Calculated properties

1. CdIn2GeN4 [I-42m]: r²SCAN calculated E_gap 0.45 eV